Simulation summary

Σ3 (111)[1-10] symmetric tilt grain boundary of CsCl-structured NiAl with substitutional S on Ni sites (solute coverage 3.52 atoms/nm²) was studied in LAK + Landauer transport (remark: the same calculation in r2SCAN missed its lab check on pure metals' clean boundaries; the solute changed the boundary's structure; may not be converged), where its additional specific resistance due to the solute equals 0.779 fΩ m², its Sharvin-corrected specific resistance equals 1.50 fΩ m², its electron reflection coefficient R (mean) equals 61.7 % and its conductance per area from the Landauer formula equals 0.4126 ×10¹⁵ S/m².
the C-doped bcc Mo Σ75 (3 -4 0)/(2 -11 10) 52.2° asymmetric GB (lowest arrangement found, 1.34 solute atoms per nm²) was studied in LAK + Landauer transport (remark: the same calculation in r2SCAN missed its lab check on pure metals' clean boundaries), where its additional specific resistance due to the solute equals 0.047 fΩ m², its Sharvin-corrected specific resistance equals 1.05 fΩ m², its electron reflection coefficient R (mean), (3 -4 0) side incidence equals 54.7 %, its electron reflection coefficient R (mean), (2 -11 10) side incidence equals 53.9 % and its conductance per area from the Landauer formula equals 0.5193 ×10¹⁵ S/m².
Within PBEsol + Landauer transport, interstitial B at the Σ3 (112)[1-10] symmetric tilt grain boundary in CsCl-type RuAl (solute coverage 2.29 atoms/nm²) (remark: the same calculation in r2SCAN missed its lab check on pure metals' clean boundaries; may not be converged) is found to have an additional specific resistance due to the solute of 0.149 fΩ m², a Sharvin-corrected specific resistance of 0.771 fΩ m², an electron reflection coefficient R (mean) of 51.3 % and a conductance per area from the Landauer formula of 0.6656 ×10¹⁵ S/m².
N-doped Σ5 (210)[001] symmetric tilt grain boundary in fcc Ir (interstitial occupancy, solute areal density of 3.03×10¹⁴ cm⁻²) was studied in r2SCAN + Landauer transport (remark: this method missed its lab check on pure metals' clean boundaries; the solute changed the boundary's structure), where its additional specific resistance due to the solute equals 0.179 fΩ m², its Sharvin-corrected specific resistance equals 0.636 fΩ m², its electron reflection coefficient R (mean) equals 56.6 % and its conductance per area from the Landauer formula equals 0.8893 ×10¹⁵ S/m².
Within LAK + Landauer transport, titanium at the Σ13 (431) symmetric tilt boundary about the [-111] axis in fcc copper (Cu-site substitution, solute areal density 3.07 nm⁻²) (remark: the same calculation in r2SCAN missed its lab check on pure metals' clean boundaries; may not be converged) is found to have an additional specific resistance due to the solute of 0.333 fΩ m², a Sharvin-corrected specific resistance of 0.480 fΩ m², an electron reflection coefficient R (mean) of 35.6 % and a conductance per area from the Landauer formula of 0.7426 ×10¹⁵ S/m².
Within r2SCAN + Landauer transport, Ti at the (20-21)[1-210] symmetric tilt boundary in hexagonal close-packed Ru (Ru-site substitution, solute areal density 1.39 nm⁻²) (remark: this method missed its lab check on pure metals' clean boundaries; may not be converged) is found to have an additional specific resistance due to the solute of 0.091 fΩ m², a Sharvin-corrected specific resistance of 0.558 fΩ m², an electron reflection coefficient R (mean) of 45.6 % and a conductance per area from the Landauer formula of 0.8172 ×10¹⁵ S/m².
interstitial C at the (113) twin boundary in C54 TiSi2 (2.79 solute atoms per nm², with a the shortest axis and c the longest) was studied in PBEsol + Landauer transport (remark: the same calculation in r2SCAN missed its lab check on pure metals' clean boundaries; may not be converged), where its additional specific resistance due to the solute equals 0.26 fΩ m², its Sharvin-corrected specific resistance equals 1.92 fΩ m², its electron reflection coefficient R (mean) equals 53.5 % and its conductance per area from the Landauer formula equals 0.2790 ×10¹⁵ S/m².